r2SCAN meta-GGA gives tetragonal CrRh₄CuIn₂ [P4/mmm, no. 123] a formation energy of -0.3 eV per atom.
r2SCAN meta-GGA gives orthorhombic Ba₂Ge [Pnma, no. 62] a formation energy of -0.6 eV per atom.
r2SCAN meta-GGA gives monoclinic AgBrF [C2/c, no. 15] a formation energy of -0.8 eV per atom.
r2SCAN meta-GGA predicts that triclinic ZnGe₁₃Si₁₇P [P1, no. 1] has a formation energy of 0.0 eV per atom.
r2SCAN meta-GGA gives orthorhombic BaMg₅Si₂ [Immm, no. 71] a formation energy of -0.2 eV per atom.
r2SCAN meta-GGA predicts that rhombohedral ScVMn₄ [R3m, no. 160] has a formation energy of 0.0 eV per atom.
r2SCAN meta-GGA gives monoclinic Ti₈V₂Ir [C2/m, no. 12] a formation energy of -0.2 eV per atom.
r2SCAN meta-GGA gives tetragonal HfNi₁₅Si₄ [P4/mmm, no. 123] a formation energy of -0.4 eV per atom.
r2SCAN+U+rVV10 predicts that monoclinic TlBaFe₂Cl₈ [C2/m, no. 12] has a formation energy of -1.5 eV per atom.
r2SCAN meta-GGA gives NaCaMnH6 [F-43m] a formation energy of -0.3 eV per atom.
r2SCAN meta-GGA predicts that orthorhombic Ba₂GaGe [Amm2, no. 38] has a formation energy of -0.6 eV per atom.
r2SCAN meta-GGA predicts that hexagonal Sr₂La₃Si₇ [P6̄2m, no. 189] has a formation energy of -0.7 eV per atom.
r2SCAN+rVV10 gives tetragonal Rb₄InSbBr₁₂ [P4/mmm, no. 123] a formation energy of -1.3 eV per atom.
r2SCAN meta-GGA predicts that triclinic Ni₅IrZn₂ [P1̄, no. 2] has a formation energy of -0.1 eV per atom.
r2SCAN meta-GGA predicts that tetragonal Li₂Ti₂CoIrSi₂ [P4̄m2, no. 115] has a formation energy of -0.7 eV per atom.
r2SCAN meta-GGA predicts that hexagonal Sc₃Ru₃Ge₂As [P6̄2m, no. 189] has a formation energy of -0.9 eV per atom.